Task: estimate the r2SCAN+rVV10 result for KAuH3(101) (P4/mbm).
Answer: surface energy σ 0.37 J m-2

Q: What does r²SCAN give for V2CH(0001) (P3m1)?
A: The surface energy σ is 1.94 J m-2.

Q: What does r²SCAN give for La2Rh3CuGe4(102) (P-4m2)?
A: The surface energy σ is 1.22 J m-2.

Q: What does r²SCAN give for CaNi5O10(011) (C2/m)?
A: The surface energy σ is 1.14 J m-2.

Task: estimate the r2SCAN+rVV10 result for MgInSbTe(01-18) (R3m).
Answer: surface energy σ 0.50 J m-2

Task: estimate the r²SCAN result for zinc orthovanadate(11-20) (R-3m).
Answer: surface energy σ 0.90 J m-2

Task: estimate the r²SCAN result for Gd2YH3O3(031) (Imm2) (remark: may be polar).
Answer: surface energy σ 1.13 J m-2

Q: What does r²SCAN give for HfTi2Nb4Mo(001) (C2/m)?
A: The surface energy σ is 2.33 J m-2.

Q: What does r²SCAN give for GaSn9(132) (I-4)?
A: The surface energy σ is 0.69 J m-2.

Task: estimate the r2SCAN+rVV10 result for Ni3GeTe2(0001) (P63/mmc) (spin-paired calculation).
Answer: surface energy σ 0.24 J m-2

Q: What does r²SCAN give for the (01-18) surface of NaSn4As3 (R-3m)?
A: The surface energy σ is 0.37 J m-2.

Task: estimate the r²SCAN result for CuFe4AlS8(001) (P-4).
Answer: surface energy σ 0.49 J m-2

Task: estimate the r²SCAN result for the (0001) surface of LiMgO (P-3m1).
Answer: surface energy σ 0.35 J m-2

Task: estimate the GGA-PBEsol result for SmNi2Si2(001) (I4/mmm) (spin-paired calculation).
Answer: surface energy σ 1.88 J m-2

Q: What does r²SCAN give for the (001) surface of YBi5Ti3MoO18 (P1)?
A: The surface energy σ is 0.99 J m-2.

Q: What does r²SCAN give for Hg5CdS6(101) (Cm)?
A: The surface energy σ is 0.28 J m-2.

Q: What does r²SCAN give for CrNiSb2(10-12) (P-3m1)?
A: The surface energy σ is 0.93 J m-2.

Task: estimate the r²SCAN result for the (110) surface of Ag2ZnGeS4 (P-42m).
Answer: surface energy σ 0.42 J m-2

Task: estimate the r²SCAN result for CdBe3Te4(110) (I-42m).
Answer: surface energy σ 0.36 J m-2

Q: What does r2SCAN+rVV10 give for the (150) surface of Cd5P2I4 (C222)?
A: The surface energy σ is 0.40 J m-2.

Q: What does r²SCAN give for the (11-20) surface of Ca6La6ScGa6Al6Hf6SbO48 (R-3)?
A: The surface energy σ is 1.51 J m-2.

Q: What does r²SCAN give for CaAg2Si2(112) (Pmma)?
A: The surface energy σ is 0.82 J m-2.

Task: estimate the r2SCAN+rVV10 result for Ba4AgHgSnSb(01-12) (R3m).
Answer: surface energy σ 0.58 J m-2

Task: estimate the r²SCAN result for Na4ScAs(112) (I4/mmm).
Answer: surface energy σ 0.35 J m-2

Task: estimate the r2SCAN+rVV10 result for ordered FeSe1.5S0.5(011) (Pc) (spin-paired calculation) (remark: may be polar).
Answer: surface energy σ 1.40 J m-2

Q: What does r2SCAN+rVV10 give for Rb2Na2Sn2Sb2BrCl(10-12) (P-3m1)?
A: The surface energy σ is 0.42 J m-2.

Q: What does r²SCAN give for BaSr7Ga4Nb4O24(100) (P-4)?
A: The surface energy σ is 1.40 J m-2.

Q: What does r2SCAN+rVV10 give for LiAgAl2S4(110) (I-4)?
A: The surface energy σ is 0.76 J m-2.

Task: estimate the r²SCAN result for Ag2PtO3(010) (Cm) (remark: may be polar).
Answer: surface energy σ 0.85 J m-2

As measured, TiO2 (rutile, P42/mnm) has a mean surface energy of 2.2 J/m² (calorimetry).
Task: estimate the r²SCAN result for the (110) surface of TiO2 (Pbcn).
Answer: surface energy σ 0.91 J m-2

Q: What does GGA-PBEsol give for the (101) surface of Mg5Si3 (I4/mcm)?
A: The surface energy σ is 0.90 J m-2.

Q: What does r²SCAN give for IrSiS(11-1) (P21/c)?
A: The surface energy σ is 1.42 J m-2.